bare RuAl (110) substrate, surface Ru atom (bonded to 6 Al and 4 Ru, and to I of the adsorbate; 0.1 Å above the adsorbate-free surface's top heavy atom; one of 2 alike) beside intact adsorbed HI, surface coverage 1.00 nm⁻² by RPBE ΔSCF on r2SCAN+rVV10 geometries (remark: its lab check passed, but had no case like this; at best metastable, as a reacted form is lower) -> Ru 3d5/2 chemical shift referenced to the substrate's own Ru 3d5/2 line -0.03 eV